First-principles data

Compound & System & Functional & Remark & Bader charge of the attacked B [e] & Bader charge of the leaving O [e] & Bader charge of the molecule's F [e] & Bader charge of the transferred H [e] \\
\hline
Si$_{28}$B$_6$P$_4$O$_{75}$ model of BPSG with three B and two P for every 14 Si & reaction B-O + HF → B-F + H-O of one molecule with one B-O bond, at one 1.36 Å bond picked for a low transition state, with the attacked B bonded to 3 O, and the leaving O to 1 B and 1 Si at an angle of 139° to the bond, at the transition state & r2SCAN+rVV10 & the glass is a bond-switching model; the attacked bond doesn't fully break & 2.44 & -1.57 & -0.78 & 0.69 \\